First-principles data

| Crystal | Space group | System | Method | Remark | Migration barrier for interstitial Cu along the easiest path, by HSE06 [eV] |
|---|---|---|---|---|---|
| LuO4W | Cmmm | ion: Cu, by: interstitial, directions: 1 | a search for hops corrected in HSE06 (with a learned potential, which alone relaxed some or all structures) | - | 0.324 |
| CGa3N3Si | Pm | - | HSE06 (on a learned potential's structures, which DFT didn't relax again where its forces were small, with any size correction from that potential's own relaxations, and in HSE06's lattice) | - | 1.057 |
| pyrophanite (MnTiO3) | R-3 | - | HSE06 (on a learned potential's structures, which DFT didn't relax again where its forces were small, with any size correction from that potential's own relaxations, and in HSE06's lattice) | - | 1.232 |
| Ag2GeO3 | P212121 | - | a search for hops corrected in HSE06 (with a learned potential, which alone relaxed some or all structures) | - | 0.675 |
| clinopyroxene CaGe2NiO6 | - | - | HSE06 (on a learned potential's structures, which DFT didn't relax again where its forces were small, with any size correction from that potential's own relaxations, and in HSE06's lattice) | here with no correction for the supercell's size | 0.64 |
| GaInMgO4 | R3m | - | HSE06 (on a learned potential's structures, which DFT didn't relax again where its forces were small, with any size correction from that potential's own relaxations, and in HSE06's lattice) | - | 0.15 |
| SrSi4O9 | P321 | - | a search for hops corrected in HSE06 (with a learned potential, which alone relaxed some or all structures) | here with no correction for the supercell's size | 1.175 |
| HfO4Si | F-43m | - | a search for hops corrected in HSE06 (with a learned potential, which alone relaxed some or all structures) | - | 0.755 |
| Ga3InN4 | Cm | - | a search for hops corrected in HSE06 (with a learned potential, which alone relaxed some or all structures) | - | 0.302 |
| AlN3SiSr | P21 | - | a search for hops corrected in HSE06 (with a learned potential, which alone relaxed some or all structures) | - | 1.481 |
| BCdGaO4 | Pnma | ion: Cu, by: interstitial, directions: 1 | HSE06 (on a learned potential's structures, which DFT didn't relax again where its forces were small, with any size correction from that potential's own relaxations, and in HSE06's lattice) | here with no correction for the supercell's size | 0.371 |
| SnTa2O6 | C2/c | - | HSE06 (on a learned potential's structures, which DFT didn't relax again where its forces were small, with any size correction from that potential's own relaxations, and in HSE06's lattice) | - | 0.426 |
| Al2MgO4 spinel | - | - | HSE06 (on a learned potential's structures, which DFT didn't relax again where its forces were small, with any size correction from that potential's own relaxations, and in HSE06's lattice) | - | 0.234 |
| Au4Bi2O5 | Pnna | - | HSE06 (on a learned potential's structures, which DFT didn't relax again where its forces were small, with any size correction from that potential's own relaxations, and in HSE06's lattice) | - | 1.012 |
| MnO5V2 | Cmcm | - | a search for hops corrected in HSE06 (with a learned potential, which alone relaxed some or all structures) | here with no correction for the supercell's size | 0.583 |
| orthorhombic N5Ta3 | - | - | a search for hops corrected in HSE06 (with a learned potential, which alone relaxed some or all structures) | - | 1.187 |